compound  system  method  remark  binding energy of occupied level 2, counted from the highest, with levels of like energy grouped [eV]  binding energy of occupied level 3, counted from the highest, with levels of like energy grouped [eV]  binding energy of occupied level 4, counted from the highest, with levels of like energy grouped [eV]  binding energy of occupied level 5, counted from the highest, with levels of like energy grouped [eV]  binding energy of occupied level 6, counted from the highest, with levels of like energy grouped [eV]  binding energy of occupied level 7, counted from the highest, with levels of like energy grouped [eV]
gaseous In(SiMe3)Cl2  name: dichloro(trimethylsilyl)indium  G0W0@ωB97X-D3(BJ)//ωB97X-D3(BJ)  not checked against measurements  10.9  11.4  11.7  12.0  13.9  14.4
gaseous SnCl3(StBu)  name: (tert-butanethiolato)trichlorotin  G0W0@ωB97X-D3(BJ)//ωB97X-D3(BJ)  not checked against measurements  11.1  11.8  12.2  12.8  13.0  13.7